Simulation summary

formula & case & method & remark & result \\
\hline
a-Al$_{2}$O$_{3}$ with a surface OH coverage of 7.2 per nm² & reaction acetone → acetone* (bound by its C and its O), 1.11 nm² cell & ωB97M-V//r2SCAN+rVV10 & r2SCAN+rVV10 missed its lab check on barriers; a lower path may exist; includes a surface proton's move; one patch of a glass that a learned potential made; the slab has a lower form & activation barrier (from the adsorbed state) 1.19 eV \\
hydroxylated m-HfO$_{2}$(001) with 7.6 bridging OH groups per nm² & reaction O-Hf(NMe2)3* + H2O → O-Hf(NMe2)2(OH)* + HNMe2 (co-reactant's ligand exchange; following O-H* + Hf(NMe2)4 → O-Hf(NMe2)3* + HNMe2; the grafted Hf is bonded to two O and one OH of the surface), 1.06 nm² cell & HSE06-D3(BJ)//r2SCAN+rVV10 & r2SCAN+rVV10 missed its lab check on barriers & activation barrier (from an intermediate) 0.25 eV; transition-state energy (relative to the separated reactants) -0.87 eV; reverse barrier (from an intermediate) 0.43 eV; overall barrier (largest rise from any state to a later one, desorption included) 1.04 eV \\
amorphous SiO$_{2}$ surface with 4.1 OH nm⁻² & etch step (*O)2SiF(OH) + HF(g) → (*O)2SiF2 + H2O(g) (HF replacing OH), at a site where one Si atom starts bonded to F at 1.59, O at 1.59, O at 1.61, O at 1.63 Å, 1.45 nm² cell & HSE06-D3(BJ)//r2SCAN+rVV10 & r2SCAN+rVV10 missed its lab check on barriers; one patch of a glass that a learned potential made; one site of one small amorphous model; the reference surface relaxed to a lower form; the surface is metastable, as it has a lower form & activation barrier (from the adsorbed state) 0.96 eV; transition-state energy (relative to the separated reactants) 0.52 eV; reverse barrier (from an intermediate) 1.04 eV \\
Si(100)(2×1) with two F atoms per dimer (one on each Si) & etch step F2(g) → F (on a further Si and a further Si) + F (on the site's neighbour Si), with the surface's Si-Si parted (the first reaction of F2 near the Si-Si dimer bond of (*O)2(*SiF)SiF; O inserted in two of its back bonds), 1.18 nm² cell & rev-vdW-DF2//r2SCAN+rVV10 & r2SCAN+rVV10 missed its lab check on barriers; another bond may react more easily & activation barrier (from the adsorbed state) 0.02 eV; transition-state energy (relative to the separated reactants) -0.08 eV; reverse barrier 6.25 eV; overall barrier (largest rise from any state to a later one) 0.02 eV \\
amorphous Si$_{3}$N$_{4}$ surface with 4.3 NH$_{2}$ nm⁻² and 4.3 NH nm⁻² & reaction N-H* + HfCpCl3 → N-Hf(C5H5)Cl2* + HCl (HfCpCl3 = trichloro(cyclopentadienyl)hafnium), 1.16 nm² cell & rev-vdW-DF2//r2SCAN+rVV10 & r2SCAN+rVV10 missed its lab check on barriers; its edge-sharing tetrahedra may be unusually reactive; one patch of a glass that a learned potential made; the slab has a lower form & activation barrier (from the adsorbed state) 0.78 eV; transition-state energy (relative to the separated reactants) -0.50 eV; largest barrier from a minimum on the path itself 0.92 eV \\
amorphous MoO3 with 4.1 OH per nm² (a model of molybdenum's native oxide) & reaction C2H5O* → C2H4O + H* at a full inhibitor layer of ethanol (bound by EtOH + OH* → C2H5O* + H2O; 3.4 per nm²), 1.46 nm² cell & r2SCAN+rVV10 & this method missed its lab check on layers' densities and losses; from a constrained structure, not a true saddle; one patch of a glass that a learned potential made & activation barrier 1.17 eV \\
bare (110) face of tungsten & reaction C4H9* → C4H8 + H* at a full inhibitor layer of butanethiol (bound by BuSH → C4H9* + S* + ½ H2; 2.7 per nm²), 1.48 nm² cell & optB88-vdW//r2SCAN+rVV10 & r2SCAN+rVV10 missed its lab check on layers' densities and losses & activation barrier 0.31 eV; reaction energy (to the adsorbed products) 0.02 eV; reaction energy (to the separated products) 1.07 eV; desorption energy of the gaseous product 1.05 eV \\
bare (111) face of copper & reaction Mo(NtBu)2(NMe2)2 → Mo(NtBu)2(NMe2)* + NMe2* (Mo(NtBu)2(NMe2)2 = bis(tert-butylimido)bis(dimethylamido)molybdenum), 1.48 nm² cell & r2SCAN+rVV10 & this method missed its lab check on barriers & activation barrier (from the adsorbed state) 0.83 eV; transition-state energy (relative to the separated reactants) -1.14 eV \\
clean GaN(0001) with a 2×2 Ga-adatom reconstruction & reaction SiH4(g) → SiH3* + H* (dissociative adsorption; SiH3 goes to the Ga adatom and H to the Ga rest atom) at an adatom and the nearest rest atom (bare Ga and bare Ga), 1.05 nm² cell & rev-vdW-DF2//r2SCAN+rVV10 & r2SCAN+rVV10 missed its lab check on barriers; other bonds change too & activation barrier (from the adsorbed state) 0.32 eV; transition-state energy (relative to the separated reactants) -0.11 eV; overall barrier (largest rise from any state to a later one) 0.32 eV \\
dimerized Si$_{0.5}$Ge$_{0.5}$(100)-(2×1) with all dimer atoms singly capped by hydrogen & etch step (*Ge)2SiH2 → the surface without it + SiH2(g) (SiH2 leaving; once the site has reacted with 1 H2), at the Si that starts bonded to H at 1.49, H at 1.49, Ge at 2.38 and Ge at 2.38 Å, whose 2.38 Å bond breaks, 1.22 nm² cell & r2SCAN+rVV10 & this method missed its lab check on barriers; no saddle was found; one random arrangement of the alloy & activation barrier 4.42 eV \\
a-AlOF & ligand transfer F* + SiCl2(CH3)2 → Cl* + SiFCl(CH3)2, which hands Cl to a top Al atom (originally bonded to 4 F and 2 O), 1.39 nm² cell & r2SCAN+rVV10 & this method missed its lab check on barriers; a higher saddle may lie on the way; one site of one small amorphous model; the barrier may be largely the molecule's release from another site; the starting site has a lower form & activation barrier (from the adsorbed state) 1.26 eV; transition-state energy (relative to the separated reactants) 0.44 eV; reverse barrier (from the adsorbed products) 1.72 eV; overall barrier (largest rise from any state to a later one, desorption included) 1.26 eV \\
bare (0001) face of ruthenium & reaction Ru(chd)(CO)3 → Ru(chd)(CO)2* + CO* (Ru(chd)(CO)3 = tricarbonyl(1,3-cyclohexadiene)ruthenium), 1.01 nm² cell & rev-vdW-DF2//r2SCAN+rVV10 & r2SCAN+rVV10 missed its lab check on barriers & activation barrier (from the adsorbed state) 0.14 eV; transition-state energy (relative to the separated reactants) -3.44 eV \\
clean AlN(0001)-2×2 with Al adatoms & reaction GeH4(g) → GeH3* + H* (dissociative adsorption; GeH3 goes to the Al rest atom and H to the Al adatom) at an adatom and the nearest rest atom (bare Al and bare Al), 1.00 nm² cell & HSE06-D3(BJ)//r2SCAN+rVV10 & r2SCAN+rVV10 missed its lab check on barriers; one fragment hasn't reached its own site & activation barrier (from the adsorbed state) 0.22 eV; transition-state energy (relative to the separated reactants) -0.50 eV; overall barrier (largest rise from any state to a later one) 0.22 eV \\
4H-SiC(0001), with one H on each top Si atom & etch step (*C)2SiF2 + HF(g) → (*C)SiF3 + *CH (HF breaking the Si-C back bond; once the site has reacted with 1 HF), 0.98 nm² cell & RPBE//r2SCAN+rVV10 & r2SCAN+rVV10 missed its lab check on barriers; on the hexagonally stacked one of this polytype's two terraces & activation barrier (from the adsorbed state) 2.41 eV; transition-state energy (relative to the separated reactants) 2.37 eV \\
amorphous SiOCN with 11% H (modelled as Si40O40N18C10H14) & reaction Si-N + H2O → Si-OH + H-N of one molecule with one Si-N bond, at one 1.76 Å bond picked as typical, with the attacked Si bonded to 2 O and 2 N, and the leaving N to 3 Si at angles of 119° and 124° to the bond & PBE0-D3(BJ) on r2SCAN+rVV10 geometries & barely checked against measurements; the glass is a bond-switching model; probably about 0.2 eV too low, to judge by coupled cluster on molecules & activation barrier (from the molecule's lowest state beside the bond) 2.04 eV \\
bare TiN(100) & reaction BuNH2 → C4H10N* + H* (by N-H scission, with the H going to the surface's N; BuNH2 = butylamine), 1.16 nm² cell & RPBE//r2SCAN+rVV10 & r2SCAN+rVV10 missed its lab check on barriers & activation barrier (from the adsorbed state) 1.13 eV; transition-state energy (relative to the separated reactants) 1.09 eV \\